When (cyclopentadienyl)tris(dimethylamido)hafnium adsorbed on a full inhibitor layer of HCOOH (bound by HCOOH + OH* → CHO2* + H2O; 4.1 per nm²) on amorphous SiO2 film surface with an areal OH density of 4.1/nm² (1.45 nm² cell, gas at 10 Pa) is calculated with transition-state theory on rev-vdW-DF2//r2SCAN+rVV10 (remark: not checked against measurements; one patch of a glass that a learned potential made; the slab has a lower form; with estimated vibrations), the log10 of the equilibrium fractional coverage by the intact molecule at 250 °C, ignoring reactions is -10.5.